r2SCAN meta-GGA gives Ag₂Ga₄Al (R3̄m) a mass per unit volume of 7.17 g cm⁻³. r2SCAN meta-GGA predicts that Ba₂Pd₄AuIn₃ (P4̄m2) has a mass per unit volume of 8.50 g cm⁻³. r2SCAN meta-GGA predicts that Y₆CoGa₂ (P6̄2m) has a mass per unit volume of 5.25 g cm⁻³. r2SCAN meta-GGA gives Sr(IO₃)₂·H₂O (C2/c) a mass per unit volume of 4.53 g cm⁻³. r2SCAN+rVV10 gives Li₂UBr₆ (P3̄1c) a mass per unit volume of 4.75 g cm⁻³. r2SCAN+rVV10 gives C11H10O3N2S (Cm) a mass per unit volume of 1.62 g cm⁻³. r2SCAN meta-GGA gives L21 Rh₂FeSn (remark: elastically unstable) a mass per unit volume of 10.5 g cm⁻³. r2SCAN meta-GGA predicts that La₄O₄Te₃ (Amm2) has a mass per unit volume of 6.43 g cm⁻³.